{"formula": "La3Zn4Ge2", "sg": "C2/m", "xc": "DFT-r2SCAN", "La-5d N(EF) per eV per La atom": 0.78, "La-4f N(EF) per eV per La atom": 0.062, "Zn-3d N(EF) per eV per Zn atom": 0.007, "Ge-4s N(EF) per eV per Ge atom": 0.008, "Ge-4p N(EF) per eV per Ge atom": 0.12}
{"formula": "monoclinic Cu2F8In", "sg": "C2/m, #12", "xc": "DFT-r2SCAN", "Cu-3d N(EF) per eV per Cu atom": 0.35, "In-5s N(EF) per eV per In atom": 0.001, "In-5p N(EF) per eV per In atom": 0.001, "F-2p N(EF) per eV per F atom": 0.035}
{"formula": "Mn5Rh6Ge", "sg": "Immm", "xc": "DFT-r2SCAN", "Mn-3d N(EF) per eV per Mn atom": 0.26, "Rh-4d N(EF) per eV per Rh atom": 0.51, "Ge-4s N(EF) per eV per Ge atom": 0.034, "Ge-4p N(EF) per eV per Ge atom": 0.17}
{"formula": "tetragonal AlZr4", "sg": "I4/m, #87", "xc": "DFT-r2SCAN", "Zr-4d N(EF) per eV per Zr atom": 1.26, "Al-3p N(EF) per eV per Al atom": 0.37}
{"formula": "orthorhombic AgNiY2", "sg": "Amm2, #38", "xc": "DFT-r2SCAN", "Y-4d N(EF) per eV per Y atom": 0.75, "Ni-3d N(EF) per eV per Ni atom": 0.26, "Ag-4d N(EF) per eV per Ag atom": 0.035}
{"formula": "Sc2WB6", "sg": "P6/mmm", "xc": "DFT-r2SCAN", "Sc-3d N(EF) per eV per Sc atom": 0.18, "W-5d N(EF) per eV per W atom": 0.34, "B-2p N(EF) per eV per B atom": 0.038}
{"formula": "orthorhombic In2La3Sr", "sg": "Pmm2, #25", "xc": "DFT-r2SCAN", "Sr-4d N(EF) per eV per Sr atom": 0.15, "La-5d N(EF) per eV per La atom": 0.54, "La-4f N(EF) per eV per La atom": 0.057, "In-5s N(EF) per eV per In atom": 0.009, "In-5p N(EF) per eV per In atom": 0.32}
{"formula": "Sc3Pd4Ge2Si2", "sg": "Immm", "xc": "DFT-r2SCAN", "Sc-3d N(EF) per eV per Sc atom": 0.66, "Pd-4d N(EF) per eV per Pd atom": 0.22, "Ge-4s N(EF) per eV per Ge atom": 0.016, "Ge-4p N(EF) per eV per Ge atom": 0.29, "Si-3p N(EF) per eV per Si atom": 0.39}
{"formula": "orthorhombic MnPd2Te2", "sg": "Ibam, #72", "xc": "DFT-r2SCAN", "Mn-3d N(EF) per eV per Mn atom": 0.27, "Pd-4d N(EF) per eV per Pd atom": 0.29, "Te-5s N(EF) per eV per Te atom": 0.024, "Te-5p N(EF) per eV per Te atom": 0.39}
{"formula": "cubic Al2B6Fe21", "sg": "Fm-3m, #225", "xc": "DFT-r2SCAN", "Fe-3d N(EF) per eV per Fe atom": 0.62, "Al-3p N(EF) per eV per Al atom": 0.30, "B-2p N(EF) per eV per B atom": 0.28}
{"formula": "orthorhombic Au2YZr", "sg": "Amm2, #38", "xc": "DFT-r2SCAN", "Y-4d N(EF) per eV per Y atom": 0.73, "Zr-4d N(EF) per eV per Zr atom": 1.18, "Au-5d N(EF) per eV per Au atom": 0.078}
{"formula": "LaSb2", "sg": "Cmce", "xc": "r2SCAN+rVV10", "La-5d N(EF) per eV per La atom": 0.14, "La-4f N(EF) per eV per La atom": 0.056, "Sb-5s N(EF) per eV per Sb atom": 0.019, "Sb-5p N(EF) per eV per Sb atom": 0.28}
{"formula": "Ni2Rh2GeSi", "sg": "Pmc21", "xc": "DFT-r2SCAN", "Ni-3d N(EF) per eV per Ni atom": 0.73, "Rh-4d N(EF) per eV per Rh atom": 0.81, "Ge-4s N(EF) per eV per Ge atom": 0.037, "Ge-4p N(EF) per eV per Ge atom": 0.29, "Si-3p N(EF) per eV per Si atom": 0.26}
{"formula": "tetragonal EuIr2Si2", "sg": "I4/mmm, #139", "xc": "DFT-r2SCAN", "Eu-5d N(EF) per eV per Eu atom": 0.44, "Eu-4f N(EF) per eV per Eu atom": 1.16, "Ir-5d N(EF) per eV per Ir atom": 0.23, "Si-3p N(EF) per eV per Si atom": 0.15}
{"formula": "CrFe2Ir3", "sg": "Cmmm", "xc": "DFT-r2SCAN", "Cr-3d N(EF) per eV per Cr atom": 0.35, "Fe-3d N(EF) per eV per Fe atom": 0.48, "Ir-5d N(EF) per eV per Ir atom": 0.59}
{"formula": "orthorhombic CaPtSn2", "sg": "Cmcm, #63", "xc": "DFT-r2SCAN", "Ca-3d N(EF) per eV per Ca atom": 0.21, "Pt-5d N(EF) per eV per Pt atom": 0.18, "Sn-5s N(EF) per eV per Sn atom": 0.075, "Sn-5p N(EF) per eV per Sn atom": 0.25}
{"formula": "hexagonal NiZn3", "sg": "P63/mmc, #194", "xc": "DFT-r2SCAN", "Ni-3d N(EF) per eV per Ni atom": 0.56, "Zn-3d N(EF) per eV per Zn atom": 0.009}
{"formula": "Hf2NiPdCu2In2", "sg": "P-4m2", "xc": "DFT-r2SCAN", "Hf-5d N(EF) per eV per Hf atom": 0.70, "Ni-3d N(EF) per eV per Ni atom": 0.41, "Pd-4d N(EF) per eV per Pd atom": 0.15, "Cu-3d N(EF) per eV per Cu atom": 0.12, "In-5s N(EF) per eV per In atom": 0.013, "In-5p N(EF) per eV per In atom": 0.22}
{"formula": "rhombohedral Cs2Cu2IrO6", "sg": "R-3m, #166", "xc": "r2SCAN+U", "Cu-3d N(EF) per eV per Cu atom": 0.22, "Ir-5d N(EF) per eV per Ir atom": 1.20, "O-2p N(EF) per eV per O atom": 0.32}
{"formula": "Sr2SnBi4", "sg": "I4/mmm", "xc": "r2SCAN+rVV10", "Sr-4d N(EF) per eV per Sr atom": 0.25, "Sn-5s N(EF) per eV per Sn atom": 0.042, "Sn-5p N(EF) per eV per Sn atom": 0.69, "Bi-6s N(EF) per eV per Bi atom": 0.037, "Bi-6p N(EF) per eV per Bi atom": 0.41}
{"formula": "rhombohedral BeCu4Hf", "sg": "R3m, #160", "xc": "DFT-r2SCAN", "Hf-5d N(EF) per eV per Hf atom": 0.14, "Cu-3d N(EF) per eV per Cu atom": 0.019}
{"formula": "orthorhombic Nb11Ru", "sg": "Immm, #71", "xc": "DFT-r2SCAN", "Nb-4d N(EF) per eV per Nb atom": 0.95, "Ru-4d N(EF) per eV per Ru atom": 0.40}
{"formula": "La8CN3", "sg": "C2/m", "xc": "r2SCAN+rVV10", "La-5d N(EF) per eV per La atom": 0.53, "La-4f N(EF) per eV per La atom": 0.067, "C-2p N(EF) per eV per C atom": 0.098, "N-2p N(EF) per eV per N atom": 0.066}
{"formula": "Ca2Pd4AgSn3", "sg": "P-4m2", "xc": "DFT-r2SCAN", "Ca-3d N(EF) per eV per Ca atom": 0.33, "Pd-4d N(EF) per eV per Pd atom": 0.26, "Ag-4d N(EF) per eV per Ag atom": 0.052, "Sn-5s N(EF) per eV per Sn atom": 0.048, "Sn-5p N(EF) per eV per Sn atom": 0.65}